Calculated properties

Calculations on KV2Br6 (P-31m) with DFT-PBEsol yield a net moment of 0.56 μB per atom.
With DFT-r2SCAN, we obtain for a (0 1 0)-oriented NiPS surface (P21/c) (5.5 Å thick) a surface energy of 0.68 J/m².
With r2SCAN+rVV10, we obtain for Sc4CoCu3 (P4/mmm) a density of states within about 0.4 eV of the Fermi level of 0.646 states/eV per atom, a spin polarisation near the Fermi level of 3.69 % and a largest spin moment on one atom of 1.278 μB.
With DFT-HSE06, we obtain for Mo substituting for Cu in CuO (P42/mmc) (1 in 16) (remark: doubtful: the cells may be in different spin or electronic states, so their differences needn't come from the stated change) a net spin moment of the cell of 2.996 μB.